formula; symmetry; case; theory; remark; result
diamond cubic Si; Fd-3m; Au on Si's site next to interstitial Na, net spin 1 μB at charge +1 and 0 μB at charge 0; DFT-HSE06; "the spin is unsure; from an extrapolated curve; such barriers missed their lab check, and real ones can be far lower"; classical hole capture barrier at charge 0 from the configuration coordinate diagram 0.05 eV
β-Si3N4; P63/m; Ge on Si's site next to Ge on Si's site, net spin 0 μB at charge 0 and 1 μB at charge -1; HISS; "one charge is never the lowest (negative U); the pair isn't bound at some charges; the carrier changes its orbital on the way; from an extrapolated curve; such barriers missed their lab check, and real ones can be far lower"; "classical e⁻ capture barrier (CCD curve crossing, q_initial = 0) 0.25 eV; Marcus barrier for conduction-band electron capture by the 0 charge state 0.26 eV"
zinc-blende gallium(III) arsenide; -; point defect Bi_Ga, net spin 1 μB at charge +1 and 0 μB at charge 0; DFT-HSE06; such barriers missed their lab check, and real ones can be far lower; "classical e⁻ capture barrier (CCD curve crossing, q_initial = +1) 0.50 eV; Marcus barrier for conduction-band electron capture by the +1 charge state 0.52 eV; classical hole capture barrier at charge 0 from the configuration coordinate diagram 1.30 eV; Marcus barrier for hole capture in charge state 0 1.06 eV"
monoclinic hafnia; P2₁/c; Si_Hf-Si_Hf pair, net spin 1 μB at charge +1 and 0 μB at charge 0; DFT-r2SCAN; "from an extrapolated curve; such barriers missed their lab check, and real ones can be far lower"; "classical e⁻ capture barrier (CCD curve crossing, q_initial = +1) 0.98 eV; Marcus barrier for conduction-band electron capture by the +1 charge state 1.83 eV"
hexagonal La2O3; P-3m1; Cu on La's site, net spin 1 μB at charge -1 and 0 μB at charge -2; DFT-HSE06; "it has rearranged away from the named sites; one vibration describes it poorly; the host also self-traps holes; such barriers missed their lab check, and real ones can be far lower"; "classical hole capture barrier at charge -2 from the configuration coordinate diagram 0.36 eV; Marcus barrier for hole capture in charge state -2 0.05 eV"
IGZO; P2/m; Si_Ga-Va_In pair, with its cations ordered, on the In site with 6 O neighbours at a mean 2.19 Å, net spin 2 μB at charge 0 and 1 μB at charge -1; DFT-r2SCAN; "one charge is never the lowest (negative U); the same atoms are lower as another defect; from an extrapolated curve; such barriers missed their lab check, and real ones can be far lower"; "classical e⁻ capture barrier (CCD curve crossing, q_initial = 0) 0.80 eV; Marcus barrier for conduction-band electron capture by the 0 charge state 0.88 eV; classical hole capture barrier at charge -1 from the configuration coordinate diagram 0.02 eV; Marcus barrier for hole capture in charge state -1 0.02 eV"
wurtzite GaN; P63mc; Mn on Ga's site next to a vacancy of N, net spin 4 μB at charge +1 and 5 μB at charge 0, in a metastable form at charge +1; DD-r2SCAN; such barriers missed their lab check, and real ones can be far lower; "classical e⁻ capture barrier (CCD curve crossing, q_initial = +1) 1.11 eV; Marcus barrier for conduction-band electron capture by the +1 charge state 1.51 eV; Marcus barrier for hole capture in charge state 0 0.04 eV"
4H-SiC; P63mc; Fe on Si's site, on the hexagonal site of Si, net spin 4 μB at charge 0 and 5 μB at charge -1; DFT-r2SCAN; such barriers missed their lab check, and real ones can be far lower; "classical e⁻ capture barrier (CCD curve crossing, q_initial = 0) 1.40 eV; Marcus barrier for conduction-band electron capture by the 0 charge state 1.95 eV; Marcus barrier for hole capture in charge state -1 0.28 eV"
zinc-blende ZnS; -; point defect Hᵢ, net spin 0 μB at charge +1 and 1 μB at charge 0; DFT-r2SCAN; "a lower electronic state was found; one charge is never the lowest (negative U); one vibration describes it poorly; such barriers missed their lab check, and real ones can be far lower"; classical hole capture barrier at charge 0 from the configuration coordinate diagram 0.19 eV
α-Al2O3; R-3c; Co on Al's site, net spin 1 μB at charge +1 and 0 μB at charge 0; DD-r2SCAN; "a lower electronic state was found; such barriers missed their lab check, and real ones can be far lower"; "classical hole capture barrier at charge 0 from the configuration coordinate diagram 0.22 eV; Marcus barrier for hole capture in charge state 0 0.19 eV"
anatase TiO2; I41/amd; Bi on Ti's site, net spin 1 μB at charge 0 and 0 μB at charge -1; HISS; "one charge is never the lowest (negative U); such barriers missed their lab check, and real ones can be far lower"; "classical e⁻ capture barrier (CCD curve crossing, q_initial = 0) 0.06 eV; Marcus barrier for conduction-band electron capture by the 0 charge state 0.06 eV"
alpha-quartz silicon dioxide; -; C_O-Kᵢ pair, net spin 2 μB at charge +1 and 1 μB at charge 0, in a metastable form at charge +1; HISS; "a lower electronic state was found; one vibration describes it poorly; from an extrapolated curve; such barriers missed their lab check, and real ones can be far lower"; classical hole capture barrier at charge 0 from the configuration coordinate diagram 0.11 eV